- Ta2V2CN [Pm]: PET-OMAD-S (machine-learned potential) cell volume per atom 11.9 Å^3/atom
- MoVTe4 (molybdenum vanadium telluride) [P-6m2], under uniaxial strain of -3% in the [1-100] direction: rVV10 (remark: without LO-TO splitting) top zone-centre optical mode 283 cm^-1